When cubic Sc2O3 in Ia-3 is calculated with PBE0, the net moment is 0.0 μB/atom. We ran r²SCAN+rVV10 on the Pb5Bi4 (112) surface in C2/m and found that its surface energy is 0.4 J/m2. We ran r²SCAN+rVV10 on the (10-2) surface of HfTeO5 in C2/c and found that its surface energy is 1.3 J/m2. When Ag2MgTe2 in P-3m1 is calculated with G0W0 with spin-orbit coupling, the calculated band gap is 1.4 eV. When KCuZnTe2 in I-4m2 is calculated with r²SCAN+rVV10, the energy of formation is -0.6 eV/atom. We ran r²SCAN+rVV10 on MgH2Se2O8 in P21/c and found that its density is 3.35 g/cm³, its energy above competing phases is 11 meV/atom and its cohesive energy is 3.85 eV/atom. We ran r2SCAN on the Tb2MgGe2 (310) surface in P4/mbm and found that its surface energy is 1.3 J/m2. When AgTa2Te4 in Pm is calculated with r2SCAN, the calculated band gap is 0.0 eV. We ran HSE06 on Ca2Zr3O8 in C2/m and found that its calculated band gap is 5.4 eV. When stannite Cu2CdSiTe4 in I-42m is calculated with HSE06, the complexity factor of the holes in HSE06 is 2.0, the hole mass in HSE06, in the lightest direction is 0.39 mₑ, the hole mass in HSE06, in the heaviest direction is 0.43 mₑ, the least vertical distance from the holes' band to the next, near its edge, in HSE06 is 0.00 eV, the assured complexity factor of the holes in HSE06 is 2.0 and the assured density-of-states mass of the holes in HSE06 is 0.67 mₑ. When KV3Si2O9 in P63/mmc is calculated with r²SCAN+U, the energy of a vacancy of O in a face is 5.00 eV. We ran HSEsol on Mg8Sn8Sb15Te in C2 and found that its calculated band gap is 0.0 eV. When YSbSe3 in Pnma is calculated with r²SCAN+rVV10, the shear modulus is 23 GPa and the Young's modulus is 58 GPa. When Y15WAu16 in Fm-3m is calculated with r2SCAN, the volume is 23 Å³/atom. When FeCo5Ga2 in I4/mmm is calculated with r²SCAN+rVV10, the density is 8.88 g/cm³, the energy above competing phases is 43 meV/atom, the cohesive energy is 4.64 eV/atom and the states at Fermi level is 0.39 per eV per atom. We ran r2SCAN on the Hf5TaGe4 (210) surface in P4/m and found that its work function is 4.0 eV. When ScNiZn in Cmcm is calculated with r2SCAN, the volume is 15 Å³/atom. When a Sc-on-Ti substitution in Ruddlesden–Popper Sr4Ti3O10 is calculated with the study of a defect (r²SCAN, against HSE06's band edges, with one trapped carrier's self-interaction removed), the defect's formation energy in mid-gap, under the growth that favours it is 0.10 eV. When MgV2Ru3 in P-3m1 is calculated with r²SCAN+rVV10, the volume is 13 Å³/atom. When Rh3CuAl2 in P-3m1 is calculated with r2SCAN, the energy of formation is -0.8 eV/atom. When antifluorite Na2S in Fm-3m is calculated with HSE06, the calculated least direct gap is 3.55 eV. We ran r2SCAN on Ti8C4N in R-3m (remark: −1.50 eV on another face) and found that its adsorption energy of H by r2SCAN is -1.208 eV. When the (21-31) surface of ScZrMnCo3 in R3m is calculated with r2SCAN, the surface energy is 2.2 J/m2. When the Mn2Fe4Ga2H (112) surface in P4/mmm is calculated with RPBE (remark: on (112), next to Mn), the barrier to splitting gaseous CO2 in RPBE is 0.362 eV.